Computed values

With RPBE+SOC, we obtain for a sheet of Hf3ZrSe8 an ionization potential (IP) of 5.33 eV. With DFT (PBEsol), we obtain for Li5Cl4Br (space group Immm) an a-axis lattice constant of 3.628 Å, a b lattice parameter of 5.144 Å, a lattice parameter c of 18.16 Å, a ρ_calc of 2.512 g/cc, an average distance from each atom to its closest neighbor of 2.522 Å and a shortest Br–neighbor distance in the first coordination shell of 2.572 Å. With PET-OMat-S (machine-learned potential), we obtain for Hf₅CN₄ (space group I4/mmm, tetragonal) (under uniaxial strain of -1.5% in the [110] direction) an atomic volume of 11.7 A^3/atom. Calculations on Sr₃SiSe (space group P3m1, trigonal) with DFT (PBE) (remark: without LO-TO splitting) yield a highest optical phonon frequency at Γ of 250 cm⁻¹.